Computed values

compound & symmetry & system & functional & remark & result \\
\hline
Ir(111), with a quarter layer of O in fcc hollows (2×2) & - & C atom (bonded to 3 H and Si; C-Si 1.86 Å; one of 3 alike) of intact adsorbed SiMe4, coverage 0.98 per nm² & r2SCAN ΔSCF on r2SCAN+rVV10 geometries & not checked against measurements & initial-state part of the C 1s shift (relative to C bonded to 3 H and Si in gaseous SiMe4, after adding the adsorbate-free surface's work function) 0.86 eV \\
Si$_{2}$N$_{2}$O & Cmc2$_{1}$, No. 36 & vacant Si site paired with a F substitutional on O, ground-state configuration in each charge state & DD-r2SCAN & the supercell may bias an open shell's anisotropy; not checked against measurements & lowest eigenvalue of the elastic dipole tensor in charge state -1, with the Fermi level at the VBM (positive for lattice expansion) 1.8 eV; elastic dipole tensor, middle principal component, q = -1, E$_{F}$ at VBM, positive if the defect expands the lattice 4.2 eV; largest eigenvalue of the defect force-dipole tensor at charge -1, with the Fermi level at the valence band edge (positive when the defect expands the lattice) 8.7 eV \\
otherwise clean Si(001) 2×1 surface with one Ge atom in the nearest equivalent outermost-layer site not bonded to the site & - & reaction SiH2* → SiH* + H* (decomposition of an adsorbed fragment; the group's H moves to a surface Si atom that is bonded to its site) bridging neighbouring atoms of two dimers in one row (Si and Si), surface supercell of 2.36 nm² & transition-state theory on HSE06-D3(BJ)//r2SCAN+rVV10 & r2SCAN+rVV10 missed its lab check on barriers; the reference surface relaxed to a lower form & base-10 logarithm of the barrier-crossing rate constant in s⁻¹ at 400 °C 5.1; base-10 logarithm of the barrier-crossing rate constant in s⁻¹ at 600 °C 6.9; base-10 logarithm of the barrier-crossing rate constant in s⁻¹ at 800 °C 8.1; base-10 logarithm of the barrier-crossing rate constant in s⁻¹ at 1000 °C 8.9 \\
amorphous In-Ga-Zn-O (In:Ga:Zn = 1:1:2) & - & In atom (bonded to 6 O; 2.82 Å from the defect) at interstitial H (charge +1; as a hydroxyl; nearest metals Zn at 2.5 Å, Zn at 2.6 Å, In at 2.7 Å, In at 2.8 Å and Ga at 2.9 Å) & r²SCAN & not checked against measurements; a learned potential made the glass; includes a lasting rearrangement of the glass; without the cell's charged background, about 0.2 eV higher per unit of positive charge; with the core hole its sign may differ & initial-state In 1s core-level binding energy shift relative to the In average in the defect-free film 0.06 eV; In 1s BE shift (initial state only, same atom, defective minus pristine) 0.03 eV \\
gas-phase ligand exchange between Al(C$_{2}$H$_{5}$)$_{3}$ and AlH$_{3}$ to form AlH(C$_{2}$H$_{5}$)$_{2}$ and AlH$_{2}$(C$_{2}$H$_{5}$) & - & - & CCSD(T)//ωB97X-D3(BJ) & not checked against measurements & enthalpy of the singlet transition state for step 2 of 2 relative to the separated reactants at 298 K -57.5 kJ/mol \\
w-AlN:Sc with Sc at 33.3% of cation sites & - & 0 GPa, Al$_{32}$Sc$_{16}$N$_{48}$ quasirandom supercell, single configuration & r2SCAN+rVV10 & - & static dielectric constant perpendicular to c at fixed strain 9.41; static dielectric constant along c at fixed strain 12.93 \\
the reaction Al(N(CH3)2)Cl2* → Al(N(CH3)2)Cl* + Cl* on Al-terminated Al3Ti(110) & - & - & rev-vdW-DF2 & this method puts whole depositions too far uphill & energy of reaction with all species adsorbed separately 0.23 eV \\
layered hexagonal Al$_{0.75}$Sc$_{0.25}$N (layers constrained to be planar) doped with 12.5% Mg on the cation sublattice and charge-compensated by 4.17% vacancies on the N sublattice & - & 0 GPa, Al$_{30}$Sc$_{12}$Mg$_{6}$N$_{46}$ quasirandom supercell, single configuration & HSE06 on r2SCAN+rVV10 geometries & not checked against measurements & VBM relative to wurtzite, aligned at the anions 0.93 eV; ΔCBM vs. wurtzite, anion alignment 0.09 eV \\
beta-Si$_{3}$N$_{4}$ & - & C substitutional on Si paired with a C substitutional on Si, charge +1, spin 1/2, about Cs symmetry, nucleus: N with 1 C at 1.46 Å and 1 Si at 1.79 Å, with the most spin & PBEsol on HSE06 geometries & - & isotropic part of the nitrogen-14 hyperfine tensor 23.4 MHz; nitrogen-14 anisotropic hyperfine parameter (A∥ − a)/2 34.0 MHz; ¹⁴N quadrupole coupling constant e²qQ/h -4.81 MHz; ∫(ρ↑ − ρ↓) dV over the atom's Voronoi cell 0.688 electrons \\
gaseous hexacarbonylmolybdenum (Mo(CO)6) & - & O atom (bonded to C; one of 6 alike), isolated molecule & r2SCAN ΔSCF on r2SCAN+rVV10 geometries & its lab check passed, but lacked some of these elements & O 1s BE (vs. E$_{vac}$, one-point calibration to experiment) 539.79 eV; O 1s BE shift from O with 2 bonded H neighbors in H$_{2}$O vapor -0.11 eV; O 1s BE shift, initial-state part (reference: O bonded to 2 H in gas-phase H$_{2}$O) 2.56 eV; final-state component ΔE$_{final}$ of the O 1s shift from O bonded to 2 H in H$_{2}$O gas -2.67 eV \\
H/Si(001)-(2×1) (fully covered apart from the reacting sites) & - & band of the antisymmetric Si-H stretch of SiH2 bonded to Cl and Si (one mode per cell) at the reacting site after the step SiH2Cl2(g) → SiH2Cl* + Cl* (at the two atoms of one dimer (bare Si and bare Si)), simulation cell of 2.4 nm² & rev-vdW-DF2 & the product may have lower forms & ⟨d⟩ of the stretching bonds 1.495 Å \\
subsurface interstitial C under the Si-terminated TaSi2(10-12) surface & - & 1.0 C atoms/nm², most stable site up to 2.15 Å deep & rev-vdW-DF2 & - & max. host atom displacement 0.92 Å; host-lattice strain energy 0.96 eV \\
amorphous InGaZnO$_{4}$ cooled from the melt at 270 K/ps & - & In atom (bonded to 4 O; to 5 O without the defect; 2.45 Å from the defect) at an O vacancy (charge +2; the missing O was bonded to 2 In and 1 Ga; nearest metals Ga at 2.1 Å, In at 2.4 Å, In at 2.8 Å, Ga at 3.5 Å and In at 3.8 Å) & LAK on r2SCAN geometries & such values missed their lab check, which had only other elements; a learned potential made the glass; includes a lasting rearrangement of the glass; the sign means little, as η is near 1 & nuclear quadrupole interaction constant C_Q(¹¹⁵In) 427 MHz \\
NbGa$_{3}$ & I4/mmm, No. 139 & at the r2SCAN equilibrium geometry & PBEsol + Boltzmann transport with a constant mean free path & not checked against measurements & three-axis-averaged transverse orbital Δρ/ρ(0) at Bℓ = 100 T nm (ℓ the mean free path) 3.3 %; three-axis-averaged transverse orbital Δρ/ρ(0) at Bℓ = 1000 T nm (ℓ the mean free path) 74 %; longitudinal orbital MR (three-axis average, field × mean free path = 100 T nm) 0.91 %; longitudinal orbital MR (three-axis average, field × mean free path = 1000 T nm) 8.3 % \\
an isolated pair of neutral Rh and Hf atoms & - & lowest electronic state found, relative to the separate atoms & scalar-relativistic MP2 & not checked against measurements; lacks spin-orbit coupling, which matters here; far from CCSD(T), as second order isn't enough & interatomic potential at 1.4 Å 20.66 eV; interatomic potential at 1.5 Å 8.484 eV; interatomic potential at 1.6 Å 1.046 eV; interatomic potential at 1.8 Å -5.872 eV; interatomic potential at 2 Å -7.510 eV \\
W(110) with 5.3 Cl per nm² on its terrace & - & etch step *WOCl2 + *Cl → WOCl3(g) (the W is an adatom, and takes Cl from the terrace), 1.13 nm² cell & RPBE//r2SCAN+rVV10 & not checked against measurements & E$_{rxn}$ to the adsorbed product state 0.43 eV; reaction energy to the adsorbed product in its lowest form found -0.03 eV \\
amorphous In-Zn oxide (In:Zn = 1:2) & - & O atom (bonded to 2 In and 2 Zn; 2.85 Å from the defect) at an O vacancy holding one H (charge -1; as H on metal; the missing O was bonded to 1 In and 2 Zn; nearest metals Zn at 1.8 Å, Zn at 2.0 Å, In at 2.2 Å, In at 3.2 Å and Zn at 3.3 Å) & r²SCAN & such values missed their lab check; a learned potential made the glass; it may ionize in a larger cell; metals trap two of the electrons, and in HSE06 such forms are almost never as stable as charge +1 & ¹⁷O quadrupolar coupling constant C_Q -4.00 MHz; η$_{Q}$ 0.82 \\
AlMe3 adsorbed on bare Ge(111), with adatoms and rest atoms (2×2) & - & coverage 0.60 × 10¹⁴ cm⁻², molecular state & rev-vdW-DF2//r2SCAN+rVV10 & the same calculation in r2SCAN+rVV10 missed its lab check; at best metastable, as a reacted form is lower in r2SCAN+rVV10 & adsorption energy referenced to ½ (AlMe3)2 -0.36 eV \\
SnF$_{2}$(NH$_{2}$)$_{2}$⁻(g) → SnF(NH$_{2}$)$_{2}$⁻(g) + F(g) & - & - & ωB97M-V//ωB97X-D3(BJ) & not checked against measurements & dissociation energy at 0 K 3.46 eV \\
clean W(110) vs. amorphous TiO$_{2}$ with 4.1 OH/nm² & - & initial uptake of tetrakis(dimethylamido)hafnium after the inhibitor trimethoxy(propyl)silane (100 Pa; a layer with a one-molecule gap in each cell wherever it stays), precursor partial pressure 10 Pa & transition-state theory on rev-vdW-DF2//r2SCAN+rVV10 (no better than guessing on published processes) & this method missed its lab check on sticking probabilities; first steps on ideal surfaces, not a film's selectivity; one patch of a glass that a learned potential made; the limits are for a further step that takes 1 s or no time; this approach missed its lab check on selectivity; uptake on TiO2 is rough & minimum log10 ratio of the uptake rate on W(110) to that on TiO$_{2}$ at 150 °C 0.0; upper limit of log10(R_W(110)/R_TiO$_{2}$) for uptake at 150 °C 3.0 \\
amorphous SiO$_{2}$ surface bearing 4.1 OH per square nanometre & - & etch step (*O)3Si(OH) + HF(g) + NH3(g) → (*O)2SiF(OH) + *OH + NH3(g) (HF breaking the Si-O back bond, with NH3 as the proton's relay), Si site with initial Si–O bond lengths of 1.60, 1.63, 1.64 and 1.64 Å, cell area 1.45 nm² & ωB97M-V//r2SCAN+rVV10 with a CCSD(T) cluster correction & r2SCAN+rVV10 missed its lab check on barriers; a better way to the gas may need less; a higher saddle may lie on the way; one patch of a glass that a learned potential made; one site of one small amorphous model; the saddle covers only a later part of the step; the surface is metastable, as it has a lower form & overall activation energy with desorption included, taken as the largest climb from any state to a later one 0.78 eV \\
gas-phase reaction HfF(OMe)3 → HfF(OMe)2 + OMe & - & - & CCSD(T)//PBE0-D3(BJ) & not checked against measurements & enthalpy of bond dissociation at 298 K 503.9 kJ/mol \\
an extra Ru atom in amorphous ZrB2 & - & relaxed from the largest voids, mean over sites & r²SCAN & this method missed its lab check; a learned potential made the glass; some hops end in hardly any well; single hops understate the barrier to diffusion & energy barrier of the most facile single hop 1.87 eV; saddle-point solution energy of the lowest-barrier hop vs. bulk Ru 1.60 eV \\
wurtzite AlN co-doped with Li (16.7% of cation sites) and V (16.7% of cation sites) & - & 0 GPa, Al$_{32}$Li$_{8}$V$_{8}$N$_{48}$ quasirandom supercell, single configuration & HSE & only r2SCAN+rVV10 found the lowest electronic state & stiffened longitudinal acoustic velocity along c 8.07 km/s \\